Simulation summary

When GaB3N3P in R3m is calculated with DFT (LDA), the mean atomic volume is 8.5 Å^3/atom.